DFT results

Formula  Space group  Functional  Remark  Bulk over shear modulus  Longitudinal sound speed [km/s]  Transverse sound speed [km/s]  Mean sound speed [km/s]  Debye temperature [K]  Minimum lattice thermal conductivity [W/(m K)]
hexagonal W2Te3Se  P-6m2  r²SCAN+rVV10  -  1.27  3.07  1.90  2.09  215  0.46
ErAgP2Se6  P-31c  r²SCAN+rVV10  -  1.87  2.94  1.64  1.83  186  0.40
rhombohedral diniobium trioxide  R-3  r2SCAN meta-GGA  -  2.19  6.62  3.52  3.94  490  1.3
monoclinic Cu2NiS3  Cc  r2SCAN meta-GGA  metallic, and in good metals electrons carry most of the heat  3.54  5.18  2.34  2.64  306  0.83
tetragonal FeCo4Al3  P4/mmm  r2SCAN meta-GGA  metallic, and in good metals electrons carry most of the heat  1.50  7.30  4.33  4.80  635  1.8
C12H14Cu3I3N4S  P-1  r²SCAN+rVV10  -  2.56  2.86  1.45  1.63  207  0.59
monoclinic KHoW  -  r2SCAN meta-GGA  -  2.32  4.74  2.48  2.78  351  0.98
monoclinic cobalt nickel cyclotetraphosphate  C2/c  r²SCAN+U  -  1.73  6.12  3.50  3.89  509  1.4
orthorhombic BaSrZnP2  Cmc2_1  r²SCAN+rVV10  -  1.71  4.44  2.55  2.83  282  0.60
orthorhombic GdNiSi2  Cmcm  r2SCAN meta-GGA  metallic, and in good metals electrons carry most of the heat  1.73  5.73  3.27  3.64  426  1.1
orthorhombic TiRu6Al5  Cmmm  r2SCAN meta-GGA  metallic, and in good metals electrons carry most of the heat  1.96  6.79  3.74  4.17  522  1.4
Ru2VGe  Fm-3m  r2SCAN meta-GGA  -  2.16  6.43  3.44  3.85  482  1.3
tetragonal La2MgAg3Al4  P-4m2  r2SCAN meta-GGA  metallic, and in good metals electrons carry most of the heat  2.08  4.69  2.54  2.83  301  0.69
rhombohedral HgCdSe2  R3m  r²SCAN+rVV10  -  4.01  3.24  1.40  1.58  154  0.36
monoclinic WO(PO4)  C2/c  r²SCAN+U  -  1.33  5.33  3.27  3.61  465  1.2
triclinic FeIn2Te3Se  P1  r²SCAN+rVV10  -  1.95  3.02  1.67  1.86  175  0.35
tetragonal Sc5NbZn4  P4/mmm  r2SCAN meta-GGA  metallic, and in good metals electrons carry most of the heat  1.76  5.48  3.12  3.46  387  0.92
tetragonal BaCo8P4  I4/m  r2SCAN meta-GGA  metallic, and in good metals electrons carry most of the heat  1.91  6.03  3.35  3.73  469  1.3
orthorhombic Sr2Zn5In  Cmcm  r2SCAN meta-GGA  metallic, and in good metals electrons carry most of the heat  1.91  3.76  2.09  2.33  245  0.55
orthorhombic Ti5Fe6Al  Immm  r2SCAN meta-GGA  metallic, and in good metals electrons carry most of the heat  1.76  7.37  4.19  4.66  598  1.6
cubic YRhGa3  Pm-3m  r2SCAN meta-GGA  metallic, and in good metals electrons carry most of the heat  1.95  5.03  2.77  3.09  355  0.88
triclinic copper silicofluoride  P-1  r2SCAN meta-GGA  -  1.33  4.63  2.84  3.13  420  1.2
BaZn2SbAs  P4/nmm  r2SCAN meta-GGA  metallic, and in good metals electrons carry most of the heat  2.24  3.68  1.95  2.18  223  0.50
tetragonal LiAgIn2Se4  I-4  r²SCAN+rVV10  -  3.17  3.45  1.63  1.83  182  0.42
tetragonal LaYBi  P4/nmm  r²SCAN+rVV10  metallic, and in good metals electrons carry most of the heat  1.97  3.55  1.95  2.18  203  0.41
Y2Ir5GaB2  P4/mbm  r2SCAN meta-GGA  metallic, and in good metals electrons carry most of the heat  2.18  4.97  2.65  2.96  363  0.97
orthorhombic Zr3SnS  Pnma  r2SCAN meta-GGA  metallic, and in good metals electrons carry most of the heat  2.01  5.49  3.00  3.35  363  0.85
AgSnSb  F-43m  r²SCAN+rVV10  -  11.5  3.09  0.87  0.99  99  0.31
tetragonal Sr4Fe3O10  I4/mmm  r²SCAN+U  metallic, and in good metals electrons carry most of the heat  1.70  6.89  3.95  4.39  569  1.6
cubic AgAlCr4Se8  F-43m  r2SCAN meta-GGA  -  2.46  4.66  2.39  2.68  287  0.68
cubic MgRu2Sn  Fm-3m  r2SCAN meta-GGA  metallic, and in good metals electrons carry most of the heat  1.96  5.63  3.11  3.46  413  1.1
alpha-Cr5Al8  -  r2SCAN meta-GGA  metallic, and in good metals electrons carry most of the heat  1.46  6.57  3.93  4.35  526  1.3